Computed values

a bilayer of SnSSe (S-Sn-Se from the bottom) on PtSe2 in AbC AbC stacking (sites lettered from the bottom, anions in capitals, strained to a common lattice) was studied in rev-vdW-DF2 (remark: not checked against measurements; sensitive to the choice of valence shells), where its interlayer spacing between the facing atomic planes equals 2.686 Å.
Within transition-state theory on PBEsol with r2SCAN+rVV10's prefactor, isolated Al(ads) on biaxially strained Ag(111) (ε = −3%, compressive) (remark: not checked against measurements; only a scale, as the barrier is under 3 kT) is found to have a rate per path of hopping in the easiest direction (25 °C) of 1.9e+11 s⁻¹, a rate per path of hopping in the easiest direction (100 °C) of 3.2e+11 s⁻¹, a rate per path of hopping in the easiest direction (250 °C) of 5.7e+11 s⁻¹ and a rate per path of hopping in the easiest direction (400 °C) of 7.9e+11 s⁻¹.
Within HSE06 on r2SCAN geometries, a Zn atom (bonded to 4 O; 3.82 Å from the defect) at interstitial H (charge -1; as H on metal; nearest metals Zn at 1.7 Å, In at 1.9 Å, In at 2.3 Å, In at 3.1 Å and In at 3.4 Å) in amorphous In-Zn oxide (In:Zn = 5:1) (remark: such values missed their lab check; a learned potential made the glass; usually not the lowest form at this charge) is found to have a quadrupole coupling C_Q of ⁶⁷Zn of 21.2 MHz.
Ti(CH3)Cl3 adsorbed on Al-terminated γ-TiAl(110) precovered with 3.7 CH3CH(CH2)CH3 per nm² (surface cell area 1.37 nm²) was studied in rev-vdW-DF2 (remark: the layer rearranges into a higher form than its reference, and a lower one may exist; may include a further rebuilding of the surface), where its net Bader charge on the adsorbate equals -1.64 e, its work function change on adsorption equals 0.40 eV and its highest harmonic wavenumber of the adsorbate equals 3054 cm-1.
COH_ads on rhodium (100) was studied in rev-vdW-DF2, where its net Bader charge on the adsorbate equals -0.30 e, its work function change on adsorption (one adsorbate per 1.16 nm²) equals -0.21 eV and its highest harmonic wavenumber of the adsorbate equals 3539 cm-1.
The etch step F2(g) → F (on its neighbour Si) + F (on the site's own Si), with the surface's Si-Si and Si-Si (the named bond) parted, and Si-Cl formed (the first reaction of F2 near the Si-Si back bond of (*Si)2SiCl2; once the site has reacted with 1 Cl2) on Si(111) covered by 1 ML Cl (one per top Si atom) (1.15 nm² surface cell) was studied in RPBE//r2SCAN+rVV10 (remark: not checked against measurements; an adsorbed atom starts beneath the surface; includes the strain of a crowded layer), where its adsorption energy before reaction (negative if bound) equals 0.08 eV and its reaction energy (from the separated reactants to the product) equals -6.73 eV.
Within HSE06, substitutional tungsten on the hafnium site (W(Hf)) in HZO (HfZrO4) (Pc, No. 7) (polar orthorhombic phase, alternating Hf/Zr (001) layers, charge state -1, S = 3/2, approximately C1 symmetry) is found to have a net spin on all the Hf atoms of 0.04 electrons, a net spin on all the O atoms of 0.62 electrons, a net spin on all the W atoms of 2.20 electrons and a net spin on all the Zr atoms of 0.14 electrons.
Within r2SCAN ΔSCF on r2SCAN+rVV10 geometries, a Ti atom (bonded to 4 Cl, and to Ge of the surface) of intact adsorbed TiCl4 on unpassivated germanium (100) in the p(2×2) tilted-dimer structure (adsorbed at an areal density of 0.78/nm²) (remark: not checked against measurements; less sure, as electrons probably drifted into a level that the hole pulls down; less sure for a transition metal in a compound) is found to have a core-level Ti 2p3/2 binding-energy shift (relative to Ti bonded to 4 Cl in gaseous TiCl4) of -4.02 eV and a final-state (screening) part of the Ti 2p3/2 shift (relative to Ti bonded to 4 Cl in gaseous TiCl4) of -3.07 eV.
ZnTe (F-43m) with Al on 6.25% of the Zn sites (1.1×10²¹ cm⁻³) (periodic array of neutral dopants, at the undoped r2SCAN+rVV10 lattice, no spin-orbit coupling) was studied in HSE06 on r2SCAN geometries (remark: not checked against measurements), where its band velocity relative to the undoped band's (corrected for the array's band folding, at the Fermi surface) equals 1, its spectral weight kept by the unfolded band (at the Fermi surface) equals 82 %, its share of the band on Al (at the Fermi surface) equals 12 % and its share of the band on the replaced atom before doping (at the Fermi surface) equals 3.5 %.
A Zn atom (bonded to 4 O at 1.94 to 2.04 Å) in amorphous indium zinc oxide with an atomic In:Zn ratio of 1:2 (quenched structure 6, no defects) was studied in r2SCAN (remark: such values missed their lab check; a learned potential made the glass; the sign means little, as η is near 1), where its quadrupole coupling C_Q of ⁶⁷Zn equals -19.1 MHz and its field-gradient asymmetry η equals 1.
Within LAK on r2SCAN geometries, Ce-doped InGaZnO4 (R3m, 11.1% of In sites substituted, 1.4×10²¹ cm⁻³) (Ga and Zn on separate crystal planes, periodically arranged neutral dopants, cell fixed to the undoped r2SCAN one, spin-orbit interaction omitted) (remark: not checked against measurements; dopant states pin the Fermi level, so the carrier count is an estimate) is found to have a dopant scattering potential for electrons (rms matrix element times cell volume, between states 0.73 Å⁻¹ apart and 1.51 eV from the band edge) of 29 eV Å³.
Cu at the coincidence interface of Ir(111) with Al-terminated α-Al2O3(0001) (one solute atom per 0.77 nm², matched at 3:1 surface cells, rotated by 30°, Al2O3 strained by -1.1% and -1.1%) was studied in PBEsol (remark: the same calculation in r2SCAN missed its lab check; an idealized interface, with no sites tried inside the Al2O3; the cell's two interfaces act on each other across the thin layer), where its Rice-Wang change in the work of separation per solute atom (negative if embrittling) (solute on the Ir fracture surface) equals -0.03 eV.
the gas-phase protolysis NiCl2 + PH3 → Ni(PH2)Cl + HCl was studied in ωB97M-V//ωB97X-D3(BJ) (remark: this method missed its lab check on transition metals' reaction enthalpies), where its reaction enthalpy at 298 K equals 91.8 kJ/mol, its Gibbs energy of reaction at 100 °C and 1 bar equals 84.2 kJ/mol, its Gibbs energy of reaction at 200 °C and 1 bar equals 81.9 kJ/mol, its Gibbs energy of reaction at 300 °C and 1 bar equals 79.4 kJ/mol and its Gibbs energy of reaction at 400 °C and 1 bar equals 76.8 kJ/mol.
Within rev-vdW-DF2 on r2SCAN+rVV10 geometries, the reaction Sn-O + CH3OH → Sn-OCH3 + H-O of one molecule with one Sn-O bond in a-SnO2 (one bond selected for low product energy, r = 2.09 Å, CN(attacked Sn) = 6 O, CN(leaving O) = 3 Sn, angles to the bond at the leaving atom 106° and 124°) (remark: the same calculation in r2SCAN+rVV10 missed its lab check on reaction energies; a learned potential made the glass; other bonds change too; the search is unsure in glasses with a metal) is found to have a reaction energy (from the free gas and the empty glass, negative if favourable) of 0.65 eV.
Within r2SCAN with a full core hole, an O atom (neighbours Zn at 2.11 Å (which has 5 O), In at 2.15 Å (5 O), In at 2.19 Å (6 O), In at 2.25 Å (6 O)) in amorphous indium zinc oxide with an atomic In:Zn ratio of 1:5 (defect-free melt-quenched model 1, after rearrangement to a lower-energy configuration, 1 eV broadening, energies calibrated against the measured peak of ZnO) (remark: such values missed their lab check; a learned potential made the glass) is found to have an onset of the O K-edge absorption (where the cross-section reaches 0.25 Mb) of 531.44 eV, a centroid of the O K-edge absorption (over 528 to 548 eV) of 538.14 eV, a peak energy of the O K-edge absorption (1st of 3 peaks) of 533.4 eV, a peak energy of the O K-edge absorption (2nd of 3 peaks) of 537.7 eV and a peak energy of the O K-edge absorption (3rd of 3 peaks) of 541.3 eV.
Hf on Al's site next to interstitial O in alpha-Al2O3 (R-3c) (charge -1, C1 symmetry, local vibrational mode: the highest of 3) was studied in HSE06 at r2SCAN's lattice (remark: its lab check passed, but had no case like this), where its harmonic wavenumber (80-site cell, one k-point) equals 994 cm-1.
The hafnium-vacancy pair (Hf(Ga)–V(Ga)) in beta-gallium oxide (4-fold O-coordinated Ga site (mean distance 1.84 Å) and 4-fold O-coordinated Ga site (mean distance 1.84 Å), total magnetic moment 1 μB for q = -1 and 0 μB for q = -2, metastable configuration for q = -2) was studied in HSE06 (remark: it has rearranged away from the named sites; one charge is never the lowest (negative U); the carrier changes its orbital on the way; the host also self-traps holes; from an extrapolated curve; such barriers missed their lab check, and real ones can be far lower), where its classical capture barrier from the configuration-coordinate curves (hole capture at charge -2) equals 0.20 eV.
Within HSE06 on r2SCAN+rVV10 cells, amorphous silicon oxycarbide with 9% C and no H (remark: the glass is a bond-switching model) is found to have a theoretical gap with tail states of 6.15 eV.
Within PBEsol ΔSCF on HSE06 geometries, an O atom (bonded to 2 Ge at 1.74 to 1.77 Å with an angle of 128°; 3.2 Å from the defect's centre; 0.6 Å into the amorphous GeO2 from the interface) at a Ge dangling bond (backed by three Ge) with added F (charge 0; 0.7 Å into the Ge from the interface) in a stack of nitrided GeO2 layer on (001)-oriented Ge (remark: atoms' shifts narrowly missed their lab check; one small model of the interface) is found to have a core-level O 1s binding-energy shift (relative to the mean line inside the amorphous GeO2 without the defect) of -0.91 eV, an initial-state part of the O 1s shift (relative to the mean line inside the amorphous GeO2 without the defect) of -0.30 eV and a final-state (screening) part of the O 1s shift (relative to the mean line inside the amorphous GeO2 without the defect) of -0.61 eV.
Within r2SCAN ΔSCF on r2SCAN+rVV10 geometries, a C atom (in C2H5; bonded to 2 H and C, and to Ti of the surface) of the adsorbed product of the step GaEt3 → GaEt2* + Et* on pristine TiN (100) facet (adsorbed at an areal density of 0.86/nm²) (remark: not checked against measurements; the product may have lower forms) is found to have a core-level C 1s binding-energy shift (relative to C bonded to 3 H and C in gaseous GaEt3, after adding the adsorbate-free surface's work function) of -4.32 eV, an initial-state part of the C 1s shift (relative to C bonded to 3 H and C in gaseous GaEt3, after adding the adsorbate-free surface's work function) of -1.40 eV and a final-state (screening) part of the C 1s shift (relative to C bonded to 3 H and C in gaseous GaEt3, after adding the adsorbate-free surface's work function) of -2.92 eV.
Within DD-PBE0 on HSE06 geometries, the carbon-sulfur pair (C(O)–S(O)) in m-hafnium oxide (defect charge -1, S = 1/2, O positions (4 × Hf, d_avg = 2.20 Å) and (3 × Hf, d_avg = 2.08 Å), ~C1 point symmetry) (remark: this charge is never the stable one) is found to have a net spin on all the C atoms of 0.50 electrons, a net spin on all the Hf atoms of 0.19 electrons, a net spin on all the O atoms of 0.10 electrons and a net spin on all the S atoms of 0.21 electrons.
The band of the Si-O stretch of O bonded to Hf and Si (mixed with the Hf-O stretch of O bonded to Hf and Si; one mode per cell) at the reacting site before the step O-HfCl3* + H2 → O-HfHCl2* + HCl (earlier: HfCl4 binds at O-H and loses Cl as HCl) on α-cristobalite SiO2(101) surface with 4.9 single silanol groups per nm² (cell area 1.6 nm²) was studied in rev-vdW-DF2, where its mean length of the stretching bonds equals 1.631 Å.
Within optB86b-vdW, a PtSSe/ZrS2 van der Waals bilayer in AbC AbC stacking, upper PtSSe layer with S facing ZrS2, Se facing vacuum and Pt in between (stacking order: bottom → top, anions: uppercase, in-plane lattices: strained to match) (remark: not checked against measurements; sensitive to the choice of valence shells) is found to have an interlayer spacing between the facing atomic planes of 2.772 Å.
One He atom in amorphous SiO_x (x = 1.75) in a supercell of composition Si40O70 (at one cell's bottleneck, in a ring of 8 Si and 7 O atoms, centred 2.25 Å from the nearest atom of the undisturbed glass, closest contact He to O 2.35 Å) was studied in r2SCAN on r2SCAN+rVV10 geometries (remark: not checked against measurements; the glass is a bond-switching model), where its barrier to permeation (highest point of the easiest path through the glass, relative to the free gas) equals 0.27 eV and its barrier to diffusion (highest point of the easiest path through the glass, relative to the lowest site) equals 0.27 eV.
An O atom (bonded to 3 In and 1 Zn; 2.72 Å from the defect) at an O vacancy (charge +2; the missing O was bonded to 2 In and 2 Zn; nearest metals In at 2.3 Å, In at 2.6 Å, Zn at 2.7 Å, Zn at 3.0 Å and Zn at 3.1 Å) in a-InGaZnO (In:Ga:Zn = 2:1:3) was studied in LAK on r2SCAN geometries (remark: such values missed their lab check; a learned potential made the glass), where its quadrupole coupling C_Q of ¹⁷O equals 2.20 MHz.
Within PBEsol, Ca5Sn4O13 in the Ruddlesden-Popper structure (stress-free, space group Cmc2_1, ideal Ruddlesden-Popper cell axes a ≤ b, single domain at 0 K and fixed strain) (remark: not checked against measurements) is found to have a static permittivity along a of 15.0, a static permittivity along b of 15.0 and a static permittivity along c of 18.6.
Si(OSiH3)(CH3)2–OSiH3 + H2F3⁻(aq) (Si–O cleavage, low-k SiCOH cluster model) (with 3 extra explicit water molecules and 1 M etchant, via an associative route) was studied in PBE0-D3(BJ)/SMD//B3LYP-D4 (remark: this method missed its lab check), where its Gibbs energy of the reactant complex relative to the separated reactants (25 °C) equals 33.6 kJ/mol, its Gibbs energy of the first transition state relative to the separated reactants (Si-F forms and 2 H transfers, 25 °C) equals 82.9 kJ/mol, its Gibbs energy of the intermediate relative to the separated reactants (adduct, 25 °C) equals 72.7 kJ/mol, its Gibbs energy of the second transition state relative to the separated reactants (Si-O breaks, 25 °C) equals 76.0 kJ/mol and its Gibbs energy of the product complex relative to the separated reactants (25 °C) equals 33.3 kJ/mol.
thermal ALD of Ir on Ir(211) from Ir(acac)3, then O3, then H2 (doses: 10 Pa for 2 s then 100 Pa for 10 s then 100 Pa for 10 s, with 5 s purges, acac: acetylacetonate) was studied in a mean-field microkinetic model on rev-vdW-DF2 (worse than guessing on published processes) (remark: this model missed its lab check; every site acts as a step edge in the model; the model has no sink for the precursor's carbon, so any that stays limits growth; self-limited growth), where its net Ir growth per cycle (200 °C) equals 0.75 atoms/nm² and its net Ir growth per cycle (300 °C) equals 0.84 atoms/nm².
Within r2SCAN, an H atom (neighbours Ga at 1.74 Å (which has 4 O), In at 1.99 Å (5 O); nearest O at 2.48 and 2.48 Å) at an O vacancy holding two H (charge 0; as two H on metals; the missing O was bonded to 1 In and 2 Ga; nearest metals Ga at 2.0 Å, In at 2.0 Å, Ga at 2.4 Å, Ga at 3.0 Å and Ga at 3.2 Å) in amorphous indium gallium oxide with an atomic In:Ga ratio of 1:5 (remark: such values missed their lab check, which had only other elements; a learned potential made the glass) is found to have a quadrupole coupling C_Q of ²H of 0.039 MHz and a field-gradient asymmetry η of 0.84.
Within r2SCAN+rVV10 with HSE06 band edges, silicon in an interstitial position (Si(i)) in Ge4 S1 Se3 (P-1, No. 2) (ordered phase of the alloy) (remark: a charge may not be stable; a lower state may be missing; a further charge may be stable) is found to have a highest stable charge of 4 e.
Pd adsorbed on free-standing monolayer 1T-PtS2 was studied in rev-vdW-DF2 (remark: such values missed their lab check), where its transition level above valence band (+1/0) equals 0.07 eV, its transition level below conduction band (+1/0) equals 1.69 eV, its transition level relative to the vacuum level (+1/0) equals -6.49 eV, its transition level above valence band (0/-1) equals 1.94 eV, its transition level below conduction band (0/-1) equals -0.18 eV and its transition level relative to the vacuum level (0/-1) equals -4.62 eV.
An ordered monolayer of the phosphonic acid C10H6F17O3P (R-PO(OH)2 → RPO3H* + ½ H2, R = 1H,1H,2H,2H-perfluorodecyl) on bare Cu(110) (3.72 molecules per nm², 2 per cell) was studied in rev-vdW-DF2, where its number of gauche bonds in the tails equals 0 per cell, its mean number of bonds to the surface equals 3 per molecule and its mean bond length from the molecule's O to the surface's Cu equals 2.07 Å.